DFT results

Crystal & Symmetry & System & Method & Remark & Result \\
\hline
a-SiO$_{2}$ with 4.1 surface OH sites per nm² & - & band of the O-H stretch of hydrogen-bonded OH bonded to Si (one mode per cell) at the reacting site before the step O-H* + O-HfCl3* → (O)2HfCl2* + HCl (earlier: HfCl4 binds at O-H and loses Cl as HCl), 1.5 nm² supercell & r2SCAN+rVV10 & not checked against measurements; one small patch, and a learned potential made the glass & surface-normal component of the infrared intensity per cell 18 km/mol \\
free-standing (011) slab of polar orthorhombic (Pca21) ZrO$_{2}$ with 8 cation layers & - & polar axis along c, 1×2 cell, F⁻ adsorption on the positive face and F-for-O substitution on the negative face, 1 of each per 76 Å² cell & r2SCAN+rVV10 & not checked against measurements; it may have no barrier to the lower form; only metastable & electron potential energy in vacuum outside the positive polar surface minus that outside the negative one 0.19 eV \\
surface reaction CH$_{3}$CH(CH)NC(CH$_{3}$)N* + O* ⟶ CH$_{3}$CH(C)NC(CH$_{3}$)N* + OH* on the Co(0001) slab & - & - & optB88-vdW//rev-vdW-DF2 & not checked against measurements & ΔE$_{rxn}$ (species adsorbed separately) 0.05 eV \\
TiN(001)/amorphous HfO$_{2}$/TiN(001) with an excess of 5.2 O atoms nm⁻² & - & O atom (bonded to 3 Hf at 2.04 to 2.18 Å; 2.5 Å from the defect's centre; 4.4 Å into the amorphous HfO2 from the electrode's outer plane) at interstitial O (4.3 Å into the amorphous HfO2 from the electrode's outer plane) in a stack & PBEsol ΔSCF on r2SCAN geometries & atoms' shifts narrowly missed their lab check; one small model of the interface; the stack has a lower, rebuilt form; includes a wider rearrangement of the stack; atoms move off their sites & ΔE$_{B}$(O 1s) relative to the same atom in the defect-free system -0.70 eV; initial-state component of the O 1s CLS vs. the same atom in the defect-free cell -0.76 eV; final-state contribution to the O 1s core-level shift relative to the same atom without the defect 0.06 eV \\
acid dissociation HCO$_{3}$⁻ ⇌ CO$_{3}$²⁻ + H⁺ in aqueous solution & - & ligand, in any protonation state: carbonate & r2SCAN-D4/SMD//B3LYP-D4 with no outer waters and a literature proton hydration energy & the same calculation in ωB97M-V/SMD missed its lab check; the method's mean absolute error on like measurements is 3.4 log units & pK_a at 25 °C 19.8 \\
an adlayer of atomic C on Mo/N-terminated β-Mo2N(001) & - & 1.08 nm² cell & RPBE//rev-vdW-DF2 & not checked against measurements & integral formation energy per adsorbate at 0.9 nm⁻², CH$_{4}$(g)/H$_{2}$(g) references 0.98 eV; integral formation energy per adsorbate at 3.7 nm⁻², CH$_{4}$(g)/H$_{2}$(g) references 1.09 eV; integral formation energy per adsorbate at 5.6 nm⁻², CH$_{4}$(g)/H$_{2}$(g) references 1.30 eV \\
Ag & No. 225 & freestanding [110]-oriented nanowire, 1.32 nm in diameter,, 23-atom repeat unit & r2SCAN & - & N(E$_{F}$) 0.265 states/(eV atom) \\
CuS$_{2}$ & No. 58 & relaxed using the r2SCAN functional, c the shortest axis and b the longest & PBEsol & - & ballistic conductance per unit area across the (111) plane 0.621 ×10¹⁵ S/m² \\
diamond cubic Si & No. 227 & C–S defect pair (C$_\text{Si}$–S$_\text{Si}$), charge +1, C3v symmetry, atom: the defect's C, with 3 Si as neighbours & r2SCAN & - & on-site force constant along the stiffest axis (all other atoms fixed) 19.4 eV/Å²; self-force constant along the middle principal axis with the rest of the lattice frozen 19.1 eV/Å²; on-site IFC (softest axis, other atoms fixed) 5.85 eV/Å² \\
Cu/Cu(111), single adatom at a B-type step with alternating Cu and Sn edge atoms & - & - & PBEsol & the adatom is metastable, as it's lower once it enters or rearranges the surface; the added element's arrangement is assumed & relative energy of the lower-edge step site (terrace = 0) -0.587 eV \\
h-Al$_{2}$Ti & - & orientation average, monocrystalline, completely diffuse surface scattering, lattice constant a < b & PBEsol + a Boltzmann size-effect model & not checked against measurements; its bulk resistivity comes from a calculation that missed its lab check & square-wire resistivity at 295 K and 5 nm linewidth 57.6 micro-ohm cm; square-wire resistivity at 295 K and 10 nm linewidth 38.0 micro-ohm cm; square-wire resistivity at 295 K and 20 nm linewidth 28.0 micro-ohm cm; square-wire resistivity at 295 K and 50 nm linewidth 22.2 micro-ohm cm \\
the reaction CH3N(CH)CH* → CH3NCH* + CH* on Al/Ir-terminated IrAl(110) & - & - & RPBE//rev-vdW-DF2 & not checked against measurements & ΔE$_{rxn}$ (species adsorbed separately) 0.46 eV \\